Calculated properties

Task: estimate the r2SCAN result for a neutral Mg vacancy defect in BaMg₄Ge₃ in P4/mmm, No. 123 (32-atom supercell).
Answer: mean outward shift of the defect site's first shell of neighbours 0.044 Å and largest shift of a host atom 0.217 Å

Task: estimate the r2SCAN result for the (110) surface of Ta5VMo4 in P4/mmm (6.8 Å film).
Answer: density of states within about 0.2 eV of the Fermi level 1.062 states/eV per atom

Q: What does LDA give for a neutral Te-on-Cd antisite (site 2 of 4) in Cd₄Zn₄Se₇Te in Pm, No. 6 (32-atom simulation cell, with respect to the elemental phases) (remark: doubtful: it includes the strain energy of another functional's geometry)?
A: The formation energy is 2.47 eV.

Q: What does vdW-DF3-opt1 give for SrPtCuGa₂ in P4/nmm, No. 129?
A: The density of states within about 0.4 eV of the Fermi level is 0.461 states/eV per atom.

Q: What does HSE06 give for the (100) surface of TiPd₂Au₄ in C2/m, No. 12 (9.0 Å thick film)?
A: The work function is 4.81 eV.

Task: estimate the optPBE-vdW result for a neutral Pt-on-Hf antisite in Hf₂TiPt₉ in P4/mmm, No. 123 (48-atom simulation cell, with respect to the elemental phases) (remark: doubtful: it includes the strain energy of another functional's geometry).
Answer: formation energy 3.76 eV

Q: What does HSE12 give for Sc5Ag4Al in P4/mmm?
A: The density of states within about 0.2 eV of the Fermi level is 0.490 states/eV per atom.

Task: estimate the PBEsol result for the (100) surface of Cs₂MnF₂Cl₄ in I4/mmm, No. 139 (10.3 Å thick film).
Answer: theoretical band gap 1.02 eV

Task: estimate the BLYP result for a neutral Ru vacancy defect in Ba₂RuH₆ in Fm-3m, No. 225 (36-atom supercell).
Answer: net spin moment of the cell 2 μB

Q: What does r2SCAN+SOC give for the (110) surface of CaPtPdIn in F-43m, No. 216 (7.1 Å thick film)?
A: The surface energy is 0.79 J/m2.

Q: What does PBEsol give for ZrTa₅NiGe₂ in Amm2, No. 38?
A: The formation energy is -0.33 eV/atom.

Q: What does PBEsol give for Ga substituting for Si in Mn₅Si₃ in P6₃/mcm, No. 193 (1 in every 12 substituted) (remark: doubtful)?
A: The density of states within about 0.4 eV of the Fermi level is 1.056 states/eV per atom, the spin polarisation near the Fermi level is 1.68 %, the net spin moment of the cell is 6.155 μB and the largest spin moment on one atom is 2.597 μB.

Task: estimate the HSE06 result for the (110) surface of Cs₂NaTiBr₆ in Fm-3m, No. 225 (11.5 Å thick film).
Answer: theoretical band gap 2.26 eV

Task: estimate the MACE-MPA-0 (machine-learned potential) result for Ta₂Pb₂Se₃S in Cm, No. 8.
Answer: volume 24.3 Å³/atom

Task: estimate the rVV10 result for a two-dimensional structure of MnSbTe in P3m1, No. 156 (1L nanosheet).
Answer: density of states within about 0.2 eV of the Fermi level 0.531 states/eV per atom, spin polarisation near the Fermi level -7.82 % and largest spin moment on one atom 2.948 μB

Q: What does r2SCAN+D3(BJ) give for Mo₂VSe₅Te in Cm, No. 8?
A: The net magnetic moment is 0.10 μB/atom.

Task: estimate the EAM (force field) result for Ti₂TaCo₃ in Imma, No. 74.
Answer: bulk modulus 149 GPa

Q: What does r2SCAN give for GeSiC₃ in Imm2, No. 44?
A: The volume is 10.0 Å³/atom.

Q: What does r2SCAN give for Se substituting for Br in CsScCdBr₆ in P312, No. 149 (1 in every 18 substituted)?
A: The net spin moment of the cell is 1 μB and the largest spin moment on one atom is 0.647 μB.

Q: What does WC give for K2SCl6 in Fm-3m?
A: The volume is 24.8 Å³/atom.

Task: estimate the TM result for a neutral Hg vacancy defect (site 1 of 2) in Cd₂HgSeTe₂ in P3m1, No. 156 (36-atom supercell) (remark: doubtful).
Answer: net spin moment of the cell 0.274 μB and largest spin moment on one atom 0.042 μB

Task: estimate the HSE06 result for the (0001) surface of Mg₃V₂O₈ in R-3m, No. 166 (9.1 Å thick film).
Answer: theoretical smallest direct gap 3.028 eV
In experiments on bulk Mg3V2O8 (Cmce), the optical gap is 3.85 eV (fundamental absorption boundary, optical absorption).

Task: estimate the PBEsol result for a neutral Te vacancy defect (site 4 of 6) in Cd₄HgZnTe₆ in Cm, No. 8 (36-atom supercell).
Answer: theoretical widest gap near the Fermi level 0.774 eV and theoretical gap between filled and empty levels 0.774 eV

Q: What does PBEsol give for Cr substituting for Si in CoNiSi in Pnma, No. 62 (1 in every 8 substituted) (remark: doubtful: the average over energy may be far from the value at the Fermi level itself, and can even change the other way)?
A: The density of states within about 0.4 eV of the Fermi level is 0.841 states/eV per atom.

Q: What does PBEsol give for Bi substituting for Sb (10-fold site) in Ni₅Sb₂ in P-1, No. 2 (1 in every 8 substituted)?
A: The density of states within about 0.4 eV of the Fermi level is 0.768 states/eV per atom.

Q: What does r2SCAN+D4 give for Se substituting for Br in CuAs₇PS₇Br in P2₁/c, No. 14 (1 in every 4 substituted)?
A: The net spin moment of the cell is 1 μB and the largest spin moment on one atom is 0.154 μB.

Q: What does HSE06 give for the (100) surface of KCaClBr₂ in Cmcm, No. 63 (8.4 Å thick film)?
A: The mean distance to the nearest neighbour is 2.835 Å, the distance between the film's outermost nuclei is 7.476 Å and the shortest distance between two atoms is 2.729 Å.

Task: estimate the r2SCAN result for a neutral N vacancy in Cr8N in P42/mnm (36-atom cell) (remark: doubtful: the cells may be in different spin or electronic states, so their differences needn't come from the stated change).
Answer: density of states within about 0.4 eV of the Fermi level 0.366 states/eV per atom

Q: What does LDA give for a two-dimensional structure of 4H-AgI (thickness of 4 layers)?
A: The electron affinity is 4.41 eV.

Q: What does AM05 give for the (110) surface of ScPd₅Zn₄ in P4/mmm, No. 123 (9.0 Å thick film) (remark: doubtful: it includes the strain energy of another functional's geometry)?
A: The surface energy is 1.41 J/m2.

Task: estimate the PBEsol result for a neutral Pt vacancy defect (4-fold site) in Ca₂Pt₃PdAl₄ in P-4m2, No. 115 (40-atom supercell).
Answer: density of states within about 0.4 eV of the Fermi level 0.474 states/eV per atom

Q: What does HSE06 give for the (110) surface of TiAu₂Al in Fm-3m, No. 225 (9.0 Å thick film)?
A: The density of states within about 0.2 eV of the Fermi level is 0.523 states/eV per atom.